Calculations on Cs3AgF4 (Immm, orthorhombic) with SevenNet-0 (machine-learned potential) (remark: without LO-TO splitting) yield a highest Γ-point phonon frequency of 284 cm⁻¹.

With DFT-LDA, we obtain for a neutral K vacancy (V(K)) (14-fold site) in K5AgO2Cl2 (Cmmm, orthorhombic) (30-atom cell, from the pure elements) (remark: doubtful: it includes the strain energy of another functional's geometry) a defect formation energy of 2.5 eV.

With SevenNet-0 (machine-learned potential), we obtain for eta-Mn3N2 (I4/mmm, tetragonal) (remark: not the ground state) a mean atomic volume of 10 Å^3/atom.

With HSE06 hybrid DFT, we obtain for the ScSe2 (001) surface (C2/m, monoclinic) (10.4 Å film) an E_surf of 0.3 J m-2.